* NH2/NH-terminated β-Si3N4(0001) (6.0 and 6.0 nm⁻², respectively), reaction N-SiH2(NHtBu)* + NH2 → N-SiH(NHtBu)* + NH3 (hydrogen abstraction by a radical; following N-H* + SiH2(NHtBu)2 → N-SiH2(NHtBu)* + tBuNH2; the grafted Si is bonded to one NH of the surface), lateral cell size 1.50 nm²: r2SCAN+rVV10 N-H distance at the transition state (a bond that the reaction forms) 1.65 Å, Si-H distance at the transition state (a bond that the reaction breaks) 1.56 Å, lower bound on the transition state's imaginary frequency 224 cm-1